Simulation summary

Q: What does LDA give for nitrogen dioxide (NO2) [P-1, No. 2] (at 4.5 GPa)?
A: The bulk modulus K is 44 GPa.
As measured, NO2 (ionic nitrosonium nitrate) has a bulk modulus of 45 GPa (zero-pressure value from equation of state).

Task: estimate the SOGGA result for AlMoNiTa [F-43m, No. 216].
Answer: bulk modulus K 203 GPa